Simulation summary

| Compound | Case | Method | Remark | Result |
|---|---|---|---|---|
| amorphous SiO<sub>2</sub> with a methylated surface, used as a model of SiOCH, having 2.8 Si-CH<sub>3</sub> and 1.4 OH per square nanometer | reaction OH* + nPrCOOH → C4H7O2* + H2O (nPrCOOH = butanoic acid), surface cell area 1.45 nm², p = 10 Pa | transition-state theory on rev-vdW-DF2//r²SCAN+rVV10 | this method missed its lab check on sticking probabilities; one patch of a glass that a learned potential made; the slab may have a lower form | Arrhenius activation energy of the reaction from the adsorbed state (250 °C) 0.76 eV; log10 of the rate constant of the reaction from the adsorbed state in s⁻¹ (250 °C) 4.8; log10 of the reverse rate constant in s⁻¹ (250 °C) 8.7; log10 of the reaction probability per collision (250 °C) -5.3 |
| InGaZnO<sub>4</sub> in a low-density amorphous state at 4.75 g/cm³ | Zn atom (bonded to 4 O at 1.91 to 2.06 Å), melt-quench model no. 5, without defects | r²SCAN with semicore states | such values missed their lab check; a learned potential made the glass | quadrupole coupling C_Q of ⁶⁷Zn -20.8 MHz |
| single Ru atom adsorbed on Ru(0001) with 3.9 preadsorbed C atoms per nm² | 1.02 nm² surface supercell | RPBE//rev-vdW-DF2 | the same calculation in rev-vdW-DF2 missed its lab check on clean surfaces; the search may have missed a lower arrangement of the layer | formation energy (against Ru(s)) 1.30 eV; change in adsorption energy from the clean surface (positive if weaker) 0.07 eV |